DFT results

## Co1 Fe2 Pd2 (#139)
r²SCAN results
density ρ: 9.68 g/cm³
formation energy with respect to competing phases: 34 meV per atom
energy of cohesion: 4.59 eV per atom
DOS(E$_F$): 0.56 per eV per atom

## VW8In (P4/nmm)
r²SCAN results
density ρ: 16.39 g/cm³
formation energy with respect to competing phases: 37 meV per atom
energy of cohesion: 7.09 eV per atom
DOS(E$_F$): 0.37 per eV per atom

## Al$_2$CmN$_3$ (#36)
r²SCAN results
density ρ: 7.45 g/cm³
formation energy with respect to competing phases: 81 meV per atom
energy of cohesion: 5.75 eV per atom

## B2 Ta2 Tc1 (#127)
r²SCAN results
density ρ: 13.53 g/cm³
formation energy with respect to competing phases: -31 meV per atom
energy of cohesion: 7.67 eV per atom
DOS(E$_F$): 0.37 per eV per atom

## baryte (barium sulfate)
r²SCAN results
density ρ: 4.45 g/cm³
formation energy with respect to competing phases: -156 meV per atom
energy of cohesion: 5.15 eV per atom
measured: density = 4.5 g/cm³ (barite, pure), cohesive energy = 2929 kJ/mol (298.15 K, enthalpy of atomisation at 298 K)

## Ba5 K1 Nb8 O26 Tl1 (#123)
r²SCAN results
density ρ: 5.43 g/cm³
formation energy with respect to competing phases: 48 meV per atom
energy of cohesion: 6.35 eV per atom

## Ge1 Sb2 Te1 (#160)
r²SCAN+rVV10 results
density ρ: 6.19 g/cm³
formation energy with respect to competing phases: 39 meV per atom
energy of cohesion: 3.05 eV per atom

## O4 Si1 V2 (#51)
r²SCAN results
density ρ: 4.62 g/cm³
formation energy with respect to competing phases: 14 meV per atom
energy of cohesion: 6.21 eV per atom

## As6 Ba9 O25 (#1)
r²SCAN+rVV10 results
density ρ: 5.65 g/cm³
formation energy with respect to competing phases: 36 meV per atom
energy of cohesion: 5.23 eV per atom

## Hg2 Pt5 Ti1 (#139)
r²SCAN results
density ρ: 17.97 g/cm³
formation energy with respect to competing phases: 83 meV per atom
energy of cohesion: 4.70 eV per atom
DOS(E$_F$): 0.68 per eV per atom

## Ge1 H16 S16 Zn7 (#5)
r²SCAN results
density ρ: 2.52 g/cm³
formation energy with respect to competing phases: 37 meV per atom
energy of cohesion: 2.90 eV per atom

## Cu1 In1 Mo3 O8 (#186)
r²SCAN results
density ρ: 6.61 g/cm³
formation energy with respect to competing phases: 56 meV per atom
energy of cohesion: 5.36 eV per atom

## ScSb2 (P4/nmm)
r²SCAN+rVV10 results
density ρ: 6.13 g/cm³
formation energy with respect to competing phases: 137 meV per atom
energy of cohesion: 3.88 eV per atom
DOS(E$_F$): 0.24 per eV per atom

## K1 Pt6 Y2 (#164)
r²SCAN results
density ρ: 13.42 g/cm³
formation energy with respect to competing phases: 21 meV per atom
energy of cohesion: 5.70 eV per atom
DOS(E$_F$): 0.60 per eV per atom

## Pd1 Re3 Ti4 (#123)
r²SCAN results
density ρ: 11.82 g/cm³
formation energy with respect to competing phases: 23 meV per atom
energy of cohesion: 6.20 eV per atom
DOS(E$_F$): 0.53 per eV per atom

## PrCoSn2 (P21/m)
r²SCAN results
density ρ: 7.78 g/cm³
formation energy with respect to competing phases: 42 meV per atom
DOS(E$_F$): 0.23 per eV per atom